We ran r2SCAN on r2SCAN+rVV10 geometries on an N atom (in C4H12HfN2; bonded to 2 C and Hf) of the adsorbed product of the step Hf(NMe2)3* → Hf(NMe2)2* + NMe2* (earlier: Hf(NMe2)4 dissociates at its bond to NMe2) on clean TiN(100) slab (0.86 nm⁻² coverage) (remark: the program warned about the relaxation's electronic state; the product may have lower forms; the hole is probably overscreened in this small cell) and found that its Bader charge of N with the core hole (hole charge included) is -1.21 e and its extra electrons in the adsorbate's Bader volumes with the core hole relative to the ground state (overestimate of charge transfer) is 0.78.
We ran DFT-HSE06 on a vacancy–Ca defect pair ($\mathrm{v_{Ga}}$–$\mathrm{Ca_{Ga}}$) in GaN (gallium mononitride) (spin state with total moment 0 μB for defect charge 0 and 1 μB for defect charge -1) (remark: such values missed their lab check) and found that its PL FWHM (0 K, hole capture, initial charge -1) is 0.48 eV.
When an O atom (bonded to 2 Ga; to 3 Ga without the defect; 3.18 Å from the defect) at interstitial H (charge -1; as a hydroxyl; nearest metals Ga at 2.5 Å, Ga at 2.5 Å, Ga at 2.7 Å, Ga at 2.9 Å and Ga at 3.1 Å) in amorphous Ga$_{2}$O$_{3}$ (a-Ga$_{2}$O$_{3}$) is calculated with HSE06 on r2SCAN geometries (remark: such values missed their lab check; a learned potential made the glass; metals trap two of the electrons), the ¹⁷O QCC (C_Q) is 5.50 MHz.
We ran DFT-r2SCAN on a Ga atom (neighbours O at 1.92, 1.93 and 2.04 Å; H at 1.54 Å; nearest metal Ga at 3.15 Å; 1.54 Å from the defect) at an O vacancy with one H 2.3 Å away (charge 0; as H on metal; the missing O was bonded to 2 Ga and 1 Zn; the metals nearest to the vacant site are Ga at 1.6 Å, Zn at 2.6 Å, Ga at 2.9 Å, Zn at 3.4 Å and Ga at 3.4 Å) in amorphous oxide with a metal composition of In:Ga:Zn = 2:3:1 (remark: a learned potential made the glass; this form is never the stable one in HSE06) and found that its site-projected s spin magnetisation (PAW sphere) is 0.006 electrons, its α minus β p-electron population in the atom's PAW sphere is 0.007 electrons and its local d spin magnetization in the PAW sphere is 0.001 electrons.
When a C atom (bonded to 3 H and C; one of 2 alike) of gaseous 3-hexyne (gas phase, single molecule) is calculated with CCSD(T) with a fixed core hole on r2SCAN+rVV10 geometries, the ΔBE(C 1s) vs. gas-phase CH$_{4}$ (reference C bonded to 4 H) is -0.21 eV.
We ran HSE06 on r2SCAN+rVV10 geometries on the bilayer with SnS$_{2}$ below and ZrSSe above, AbC BaC stacking, ZrSSe layered Se-Zr-S from the bottom (site order bottom to top, uppercase = anion, coherently strained layers) (remark: not checked against measurements) and found that its VBM at Γ relative to the vacuum level above is -6.363 eV, its layer-projected weight of the valence band maximum (VBM) on layer 1 from the bottom is 0.00 %, its layer-projected weight of the valence band maximum (VBM) on layer 2 from the bottom is 100 %, its vacuum-aligned CBM at M (top-side vacuum reference) is -5.035 eV, its CBM weight on layer 1 from the bottom is 15 % and its CBM weight on layer 2 from the bottom is 85 %.
We ran r2SCAN+rVV10 on one Ne atom in amorphous HfAl2O5 (at one cell's bottleneck, in a ring of 4 Al, 1 Hf and 5 O atoms, centred 1.87 Å from the nearest atom of the undisturbed glass, closest contact Ne to O 2.19 Å) (remark: a learned potential made the glass; the top is approximate, as no saddle converged) and found that its distance covered in the barrier-crossing hop is 3.8 Å, its max net atomic shift over the hop (glass atoms only) is 0.5 Å, its ΔE‡ for that one hop from the shallower to the deeper site (coarser settings) is 0.38 eV and its single-jump E$_{a}$ from the more stable side (coarser settings) is 0.84 eV.
We ran HSE06 on r2SCAN geometries on an O atom (bonded to 1 In and 2 Ga; 3.09 Å from the defect) at interstitial H (charge +1; as a hydroxyl; nearest metals Ga at 2.4 Å, Zn at 2.7 Å, In at 2.7 Å, Ga at 2.8 Å and In at 3.2 Å) in amorphous oxide with a metal composition of In:Ga:Zn = 3:2:1 (remark: such values missed their lab check; a learned potential made the glass) and found that its ¹⁷O QCC (C_Q) is 5.73 MHz.
We ran PBEsol on r2SCAN geometries on dissolved Rh in Ti [P63/mmc] (remark: the same calculation in r2SCAN missed its lab check) and found that its equilibrium interstitial diffusion activation energy Q, measured from its lowest-energy site is 1.78 eV.
When the reaction MoO2Br2* → MoOBr2* + O* on Mo(110) precovered with 10.7 Si per nm² (1.12 nm² cell) is calculated with rev-vdW-DF2 (remark: this method missed its lab check on clean surfaces' barriers; an adsorbed state may be short-lived), the transition-state energy relative to the adsorbed reactant is 0.67 eV.
When an N vacancy with added F near the interface of SiO$_{2}$ on the polar faces of GaN (interface 1 (SiO$_{2}$ on Ga-polar GaN(0001)), 1.3 Å into the GaN) is calculated with HISS (remark: one site in one model; the defect moves or rebonds away from this site; includes a wider rearrangement of the stack; its rebonding leaves an atom further out short of a bond; not checked against measurements), the detachment energy of fluorine as a free atom, with the charge state staying at +2 is 4.54 eV.
We ran RPBE on a single Cu adatom on C-covered Co(0001) (θ_C = 0.25 ML) (remark: not checked against measurements; the added element's arrangement is assumed) and found that its adatom migration barrier for hopping in the most favourable direction is 0.464 eV.
When a 4-atom Bi cluster on β-Si3N4(10-10) with 4.5 NH2 and 4.5 NH per nm² (unreacted with the surface) is calculated with HSE06+D3(BJ)//r2SCAN+rVV10 (remark: the same calculation in r2SCAN+rVV10 missed its lab check), the total energy difference, heaped or upright configuration minus flat-lying configuration is -1.13 eV.
When a vacancy–Si defect pair ($\mathrm{v_{O}}$–$\mathrm{Si_{Hf}}$) in hafnon (hafnium(IV) silicate) (charge state 0) is calculated with DFT-r2SCAN, the q$_{Bader}$(Si) for one atom 1.3 Å from the defect center is 3.18 e, the q$_{Bader}$(O) for one atom 1.7 Å from the defect center is -1.57 e, the average partial charge from Bader analysis of 2 oxygen atoms 2.0 Å away from the defect center is -1.59 e, the average partial charge from Bader analysis of 2 oxygen atoms 2.7 Å away from the defect center is -1.48 e, the q$_{Bader}$(Si) for one atom 2.7 Å from the defect center is 1.90 e and the q$_{Bader}$(O) for one atom 2.8 Å from the defect center is -1.58 e.
We ran optB88-vdW on rev-vdW-DF2 geometries on an ordered monolayer of the alkyne C8H6 (R-C≡CH → RCC* + ½ H2, R = phenyl) on bare Ir(111) (4.49 molecules per nm², 2 per cell) (remark: not checked against measurements; a thicker slab probably binds a little more strongly) and found that its grafting energy per molecule from the vapour onto the ungrafted surface (favourable when negative) is -1.92 eV.
When a bilayer of GaSe-type In2SeTe (Te-In-In-Se from the bottom) on GaSe-type In2SeTe (Se-In-In-Te from the bottom) midway between AbbA BccB and AbbA CaaC stacking (sites labeled bottom to top, uppercase for anions and lowercase for cations) is calculated with r2SCAN+rVV10 (remark: not checked against measurements), the sliding energy measured from the AbbA BccB registry is 18.95 meV per unit cell and the vertical separation between the closest atomic planes of neighboring layers is 3.574 Å.